DFT results

Compound  System  Functional  Remark  ¹¹⁵In quadrupole coupling C_Q (eQV_zz/h) [MHz]
amorphous InGaZnO4 of low density (5.24 g/cm³)  In atom (bonded to 6 O; 3.36 Å from the defect) (the higher in coupling of 2 such) at an O vacancy holding two H (charge 0; as two H on metals; the missing O was bonded to 2 Ga and 1 Zn; nearest metals Ga at 1.9 Å, Zn at 2.1 Å, Ga at 2.2 Å, In at 3.4 Å and Ga at 3.7 Å)  LAK on r²SCAN geometries  such values missed their lab check, which had only other elements; a learned potential made the glass  -263